Calculations on the (110) surface of Ir4Mo5Rh (space group P4/mmm, no. 123) (5.8 Å thick) with r2SCAN yield a DOS within ~0.2 eV of EF of 1.022 states/eV per atom.
Calculations on the (101) surface of Ag3Cu7 (space group P4/mmm, no. 123) (5.6 Å thick) with LDA (remark: doubtful) yield a DOS within ~0.2 eV of EF of 0.356 states/eV per atom.